DFT results

Formula & Case & Functional & Remark & Result \\
\hline
a-Ta$_{2}$O$_{5}$ with a surface OH coverage of 4.7 per nm² & reaction MoCl5 → MoCl4* + Cl* at a full inhibitor layer of ethanol (bound by EtOH + OH* → C2H5O* + H2O; 4.7 per nm²), less one molecule per cell,, 1.27 nm² periodic slab model & HSE06-D3(BJ)//r2SCAN+rVV10 & not checked against measurements; from a constrained structure, not a true saddle; one patch of a glass that a learned potential made; the slab has a lower form & apparent activation energy relative to the separated reactants -0.06 eV; reaction barrier from the adsorbed state 1.21 eV \\
the gas-phase silylation Rh(acac)3 + SiH4 → Rh(SiH3)(acac)2 + Hacac & Hacac: acetylacetone (enol), acac: acetylacetonate & ωB97M-V//ωB97X-D3(BJ) & - & Eckart tunneling correction factor for the highest transition state at 100 °C 1.5; Eckart tunneling correction factor for the highest transition state at 200 °C 1.3; Eckart tunneling correction factor for the highest transition state at 300 °C 1.2; Eckart tunneling correction factor for the highest transition state at 400 °C 1.1 \\